formula; symmetry; case; theory; remark; result
gas-phase dissociative ionization e⁻ + AlMe(OEt) → Al(OEt) + CH3⁺ + 2 e⁻; -; -; PBE0-D3(BJ)//ωB97X-D3(BJ); not checked against measurements; thermochemical threshold energy at 0 K 11.46 eV
(2×2) reconstruction of clean GaAs(111)B; -; reaction H2(g) → H* + H* (dissociative adsorption) at two atoms of one trimer (bare As and bare As), 1.66 nm² cell; rev-vdW-DF2//r²SCAN+rVV10; not checked against measurements; "adsorption energy before reaction (negative if bound) -0.06 eV; reaction energy (from the separated reactants to the product) 0.27 eV"
interstitial H in amorphous In-Ga-Zn-O with an In:Ga:Zn atomic ratio of 3:1:2; -; -; DD-PBE0; "a learned potential made the glass; not checked against measurements; some of its traps are shallow in r2SCAN, and may ionise in a larger cell"; standard deviation over sites of the energy as a hydroxyl beside two trapped electrons less that as a hydride (charge -1) 0.44 eV
a-InGaZnO (In:Ga:Zn = 4:1:1); -; "10 O atoms (those within 4 Å of the defect) at an O vacancy holding one H (charge +1; as H on metal; the missing O was bonded to 3 In and 1 Ga; nearest metals In at 2.1 Å, Ga at 2.2 Å, In at 2.3 Å, In at 2.7 Å and Zn at 3.0 Å)"; DFT (r2SCAN); "not checked against measurements; a learned potential made the glass; without the cell's charged background, about 0.2 eV higher per unit of positive charge"; mean initial-state O 1s binding-energy shift (relative to the same atoms without the defect) 0.21 eV
amorphous SiO2 with 4.1 OH per nm²; -; "Si atom (in C6H16NSi; bonded to N and 2 C, and to O of the surface) of the adsorbed product of the step O-H* + SiMe3(NEt2) → O-SiMe2(NEt2)* + CH4, coverage 0.69 per nm²"; HSE06 ΔSCF on r²SCAN+rVV10 geometries; "its lab check passed, but had no case like this; one small patch, and a learned potential made the glass; the surface is metastable, as it has a lower form; the product may have lower forms"; "core-level Si 2p3/2 binding energy (from the vacuum level of the adsorbate-free surface, calibrated to one measured line) 106.99 eV; core-level Si 2p3/2 binding-energy shift (relative to the substrate's own line) -1.92 eV"
low-density a-InGaZnO4 (ρ = 5.24 g/cm³); -; "O atom (bonded to 2 Ga and 2 Zn; 2.71 Å from the defect) at interstitial H (charge -1; as H on metal; nearest metals Zn at 1.6 Å, Zn at 2.6 Å, Ga at 2.7 Å, Zn at 3.1 Å and In at 3.1 Å)"; DFT (r2SCAN); "such values missed their lab check; a learned potential made the glass; usually not the lowest form at this charge"; "quadrupole coupling C_Q of ¹⁷O 3.06 MHz; field-gradient asymmetry η 0.40"
single gas-phase pair of neutral Ga and Tl atoms; -; lowest electronic state found, positive if the Tl end is positive; scalar-relativistic r²SCAN; -; "dipole moment (1.4 Å apart) 0.34 D; dipole moment (1.5 Å apart) 0.41 D; dipole moment (1.6 Å apart) 0.44 D; dipole moment (1.8 Å apart) 0.48 D; dipole moment (2 Å apart) 0.51 D; dipole moment (2.2 Å apart) 0.56 D"
Al(Me-amd)(CH3)2 adsorbed on Al/Sc-terminated Al3Sc(111); -; Me-amd: N,N'-dimethylacetamidinate; rev-vdW-DF2; this method missed its lab check on binding energies; "harmonic free energy of adsorption at 10 Pa (200 °C) 0.36 eV; harmonic free energy of adsorption at 10 Pa (300 °C) 0.69 eV; harmonic free energy of adsorption at 10 Pa (400 °C) 1.03 eV"
the gas-phase oxidative addition IrH(CO)3 + NH3 → IrH2(NH2)(CO)3; -; -; ωB97X-D3(BJ); -; Hirshfeld charge on the Ir in the product 0.09 e
a-InGaZnO (In:Ga:Zn = 5:1:6); -; In atom (bonded to 5 O at 2.04 to 2.20 Å), defect-free, quenched sample 4; HSE06 on r²SCAN geometries; "such values missed their lab check, which had only other elements; a learned potential made the glass"; quadrupole coupling C_Q of ¹¹⁵In -149 MHz
one Cl atom replacing one O atom in a-Ga2O3; -; at an O site originally bonded to Ga at 1.83 Å, Ga at 1.91 Å, Ga at 1.92 Å, Fermi level at the conduction band minimum, against ½Cl2 and ½O2; DFT (r2SCAN); "a learned potential made the glass; not checked against measurements; one site in one model; the ion has left its site, so it's more like an interstitial near a neutral vacancy"; formation energy (charge -1) 3.50 eV
bixbyite In2O3; Ia-3; O interstitial, charge +2, C1 symmetry, local vibrational mode: the highest of 2; RPBE at r²SCAN's lattice; its lab check passed, but had no case like this; harmonic wavenumber 863 cm-1
C96H54 model of a-C:H at 36 at% H; -; one HF molecule, at one cell's bottleneck, in a ring of 24 C atoms, centred 1.69 Å from the nearest atom of the undisturbed glass, closest contact H to C 1.76 Å; transition-state theory on r²SCAN+rVV10; "not checked against measurements; the glass is a bond-switching model; uncertain by an order of magnitude or more; a real film may be far more permeable"; "log10 of the permeability in mol/(m s Pa) (that cell's, dilute gas, 200 °C) -17.3; log10 of the permeability in mol/(m s Pa) (that cell's, dilute gas, 400 °C) -16.6"
Si-I; -; complex of a monovacancy and a Pt substitutional, charge -2, atom: Si with 4 Si at 2.34 to 2.37 Å, 3.8 Å from the defect; PBEsol ΔSCF on r²SCAN geometries; "such values missed their lab check; one k-point can split like atoms by about 0.3 eV; the frozen core may make Si's shifts 10 to 20% too large"; core-level Si 2p binding-energy shift (relative to the perfect crystal) -0.66 eV
baddeleyite-type HfO2; -; complex of an O vacancy defect and a F atom occupying an O lattice site, on the O site with 4 Hf neighbours at a mean 2.20 Å and the O site with 3 Hf neighbours at a mean 2.08 Å, net spin 1 μB at charge 0 and 0 μB at charge -1; hybrid DFT (HSE06); such barriers missed their lab check, and real ones can be far lower; "classical capture barrier from the configuration-coordinate curves (electron capture at charge 0) 0.04 eV; Marcus capture barrier (electron capture at charge 0) 0.04 eV"
a-InGaZnO (In:Ga:Zn = 2:1:2); -; Zn atom (bonded to 5 O at 1.87 to 2.28 Å), defect-free, quenched sample 1; LAK on r²SCAN geometries; "such values missed their lab check; a learned potential made the glass"; quadrupole coupling C_Q of ⁶⁷Zn -24.7 MHz